Calculated properties

With a learned potential, on slabs that it relaxed and DFT didn't, we obtain for Pm4HgSe3 (space group #139) (face: (0 0 1)) a Wulff-averaged surface energy from slabs optimized by a machine learning interatomic potential without DFT relaxation of 0.86 J m-2, an area fraction of the dominant facet family in the Wulff shape (MLIP-relaxed slabs, no DFT relaxation) of 63 %, a flatness of the Wulff polyhedron based on surface slabs relaxed only with a machine-learned force field of 1, a Wulff shape elongation (MLIP-relaxed slabs, no DFT relaxation) of 1, an ECS sphericity from MLFF-relaxed slabs without DFT relaxation of 0.82 and a {001} contribution to the surface area of the equilibrium crystal shape (ECS), from slabs optimized with an ML potential rather than DFT of 31 %.

With PBE0, we obtain for a neutral O vacancy in Ba2HfO4 (space group I4/mmm) a M_tot(with vacancy) − M_tot(pristine) of 0.00 μB.

Calculations on the NiRhAs (211) surface (space group #129) (spin-unpolarized) with r2SCAN yield an E_vac − E_F of 4.83 eV.

Calculations on BaCu2As2 (space group #139) with r2SCAN yield a volume per atom of 20.8 Å^3/atom.

Calculations on Ga4SnSb2Te (space group #121) with HSE06 yield a HSE06 hole complexity factor of 1.8, a HSE06 hole effective mass along the lightest direction of 0.31 m₀, a largest eigenvalue of the HSE06 hole effective mass tensor of 0.32 m₀, a minimum vertical separation between the two highest valence bands near the VBM (HSE06) of 0.00 eV, an assured N_v*K* for holes (HSE06) of 1.8 and an assured valence-band density of states effective mass at the HSE06 level of 0.46 m₀.

With r2SCAN, we obtain for the Hf3Se (010) surface (space group #63) a surface energy γ of 1.40 J m-2.

Calculations on Ca2Pd5Cu5 (space group #47) with r2SCAN yield a calculated density of 7.95 g/cm3, a formation energy with respect to competing phases of 16 meV/atom, an E_coh of 4.05 eV per atom and a N(E_F) of 0.32 per eV per atom.

With r2SCAN0, we obtain for Zn8ScTi7F48 (space group #148) a calculated density of 3.60 g/cm3 and a formation energy with respect to competing phases of 37 meV/atom.